Computed values

orthorhombic ordered Hf0.5Ti0.5NiSn (Pmn21, No. 31), (110) surface, slab thickness = 3.8 Å
functional: PBE
mean distance to the nearest neighbour: 2.424 Å
distance between the film's outermost nuclei: 2.341 Å
shortest distance between two atoms: 2.250 Å

orthorhombic CoNiCuAl3 (Amm2, No. 38), (010) surface, slab thickness = 8.2 Å
functional: r²SCAN
mean distance to the nearest neighbour: 2.442 Å
distance between the film's outermost nuclei: 6.446 Å
shortest distance between two atoms: 2.372 Å

tetragonal MnAu2 (I4/mmm, No. 139), (110) surface, slab thickness = 11.8 Å
functional: PBEsol
mean distance to the nearest neighbour: 2.737 Å
distance between the film's outermost nuclei: 9.488 Å
shortest distance between two atoms: 2.730 Å

V (Im-3m), (311) surface, 6.8 Å film
functional: PBE
mean distance to the nearest neighbour: 2.367 Å
distance between the film's outermost nuclei: 5.657 Å
shortest distance between two atoms: 2.224 Å

triclinic As2S3 (P-1, No. 2), two-dimensional crystal, 1 monolayer
functional: PBE+D3(BJ)
mean distance to the nearest neighbour: 2.284 Å
height between the outermost atoms: 2.563 Å
lattice constant a: 5.873 Å
lattice constant b: 8.572 Å

tetragonal WMoN (I-4m2, No. 119), (100) surface, slab thickness = 8.5 Å
functional: r²SCAN
mean distance to the nearest neighbour: 2.090 Å
distance between the film's outermost nuclei: 6.861 Å
shortest distance between two atoms: 2.017 Å

marcasite FeTe2 (Pnnm, No. 58), (001) surface, slab thickness = 7.8 Å
functional: PBE
remark: doubtful
mean distance to the nearest neighbour: 2.447 Å
distance between the film's outermost nuclei: 5.934 Å
shortest distance between two atoms: 2.408 Å

monoclinic BiSbS3 (Cm, No. 8), two-dimensional crystal, N = 2 layers
functional: PBE+D3(BJ)
mean distance to the nearest neighbour: 2.700 Å
height between the outermost atoms: 15.71 Å
mean spacing of the layers: 9.149 Å